Calculated properties

Task: estimate the PBEsol result for a neutral Pd-on-Se antisite (next to 3 Pd) in Pd2SnTe3Se3 (Cm) (27-atom cell, from the pure elements) (remark: doubtful).
Answer: formation enthalpy 0.2 eV